Simulation summary

compound; space group; functional; theoretical band gap [eV]
TaWN2; P3m1; HSE06; 0.0